formula  symmetry  system  functional  ionization energy [eV]
Zn2MnPd2O8  C2/m  (100) surface  r2SCAN+U  6.78